crystal & system & method & remark & result \\
\hline
Sn on Ga's site near the interface of amorphous HfO2 on amorphous InGa3Zn2O8 & 1.2 Å into the amorphous InGa3Zn2O8 from interface 1 & TASK & one site in one model; a metastable level in HSE06; the glass itself may hold the carrier; includes a wider rearrangement of the stack; the same calculation in HSE06 missed its lab check & thermodynamic charge-state transition energy (0/-1) measured from the valence band top of amorphous InGa$_3$Zn$_2$O$_8$ 2.16 eV \\
interstitial-type N defect near the boundary of non-crystalline Al$_2$O$_3$ on non-crystalline InGa$_3$Zn$_2$O$_8$ & 0.7 Å into the amorphous InGa3Zn2O8 from interface 2, bonded to 1 In + 2 O at charge +3, bonded to 1 Ga + 1 O + 2 Zn at charge -1 & hybrid DFT (HSE06) & one site in one model; one charge is only metastable; the glass itself may hold the carrier; this method missed its lab check & thermodynamic charge-state transition energy (0/-1) measured from the valence band top of amorphous InGa$_3$Zn$_2$O$_8$ 3.19 eV; conduction band minimum of amorphous InGa$_3$Zn$_2$O$_8$ minus the (0/-1) charge transition level -0.32 eV; thermodynamic charge-state transition energy (0/-1) measured from the valence band top of amorphous Al$_2$O$_3$ 2.81 eV; conduction band minimum of amorphous Al$_2$O$_3$ minus the (0/-1) charge transition level 2.63 eV \\